Computed values

Cs2NiP2S6 in P21/c, neutral P-on-Ni antisite, 44-atom cell, from the pure elements | r2SCAN+rVV10 (remark: doubtful: it includes the strain energy of another functional's geometry) | ΔE_f: 2.19 eV
CdI2 in P-3m1, sheet, 1 layer | HISS+SOC | computed electronic band gap: 3.45 eV; vs experimental value: bulk CdI2 (phase not stated): band gap = 3.5 eV
Al9NbTa2 in I4/mmm, neutral Nb vacancy, 48-atom supercell, elemental reference states | PET-MAD-S 1.6 (machine-learned potential) | ΔE_f: 3.04 eV
GaNi2Ti2 in P4/mbm | r2SCAN+rVV10 | D(E) averaged from about 0.2 eV below to about 0.2 eV above E_F: 0.530 states/eV per atom
AgAuCuSn in P21/m, (010) face, 9.0 Å thick layer | r2SCAN+SOC | D(E) averaged from about 0.2 eV below to about 0.2 eV above E_F: 0.317 states/eV per atom
Ag3GaMgZn in P21/m, (100) face, 22.2 Å thick layer | HSE06 hybrid DFT | WF: 4.17 eV
La3Y2ScTe6 in C2/m, neutral Te vacancy (next to 3 La, 2 Sc and 1 Y), 36-atom cell | AM05 | D(E) averaged from about 0.4 eV below to about 0.4 eV above E_F: 0.711 states/eV per atom
Ga8P5As3 in P3m1, Ge substituting for Ga (site 2 of 8), 1 in 24 | r2SCAN meta-GGA (remark: doubtful) | total spin magnetic moment of the cell: 0.250 μ_B | maximum local spin moment: 0.039 μ_B